DFT results

| formula | symmetry | system | method | remark | highest phonon wavenumber at q = 0 (without LO–TO splitting) [1/cm] |
|---|---|---|---|---|---|
| La-Lu-In compound LaLu2In | P4/mmm | - | r²SCAN | without LO-TO splitting | 124 |
| ordered Sr2Cd0.5Hg0.5PAs | Pm | - | MACE-MPA-0 (machine-learned potential) | without LO-TO splitting | 311 |
| Hg-Ag compound Hg3Ag | Cmmm | - | PET-OMat-S (machine-learned potential) | without LO-TO splitting | 119 |
| zirconium rhenium tin sulfide (ZrReSn2S8) | C2/m | - | PET-MAD-S 1.6 (machine-learned potential) | without LO-TO splitting | 386 |
| Hg2AsI2 | P-1 | at 8 GPa | PET-MAD-S 1.6+D3(BJ) (machine-learned potential) | without LO-TO splitting | 269 |
| Ca-Ti-Pt compound CaTi2Pt2 | I4/mmm | - | HSEsol | without LO-TO splitting | 313 |
| M-type lutetium tantalate | C2/c | ε_[001] = -0.5%, uniaxial | r²SCAN | without LO-TO splitting | 827 |
| tantalum pentoxide | C2/m | -2% (100) biaxial strain | r²SCAN | without LO-TO splitting | 1031 |
| ScPtPd2 | P4/mmm | - | HSE06 | without LO-TO splitting | 206 |
| Be2CuInS4 | I-42m | on the lattice of Be2CuGaS4 | PBEsol | without LO-TO splitting | 584 |
| sodium silver antimonide (Na3Ag3Sb2) | R-3m | - | vdW-DF2 | without LO-TO splitting | 190 |
| ordered Cd0.4Hg0.4Zn0.2S | R3m | - | PBEsol | without LO-TO splitting | 318 |
| Mg-Y-Lu-In compound Mg2Y2LuIn | P-3m1 | -0.75% (0001) biaxial strain | HSE06 | without LO-TO splitting | 239 |
| lead silicide (Pb3Si2) | R-3m | - | PET-OMat-S (machine-learned potential) | without LO-TO splitting | 405 |
| silver calcium yttrium fluoride (AgCaYF6) | P3 | - | r²SCAN | without LO-TO splitting | 418 |
| ordered Pb2Si0.5Ge2.5 | Cm | - | r²SCAN | without LO-TO splitting | 351 |